With r2SCAN on HSE06 geometries, we obtain for a S-vacancy complex (S_Si–V_Si) in silicon-I (charge -1, spin 1/2, about Cs symmetry, nucleus: S with 3 Si at 2.31 Å, part of the defect, 3.76 Å from the atom with the most spin) (remark: sensitive to the k-mesh; rough, as it's sensitive to the k-mesh; the isotropic part lacks core polarization) an isotropic ³³S hyperfine constant of -7.47 MHz and a ³³S axial hyperfine coupling constant b (where A∥ = a + 2b) of 0.33 MHz.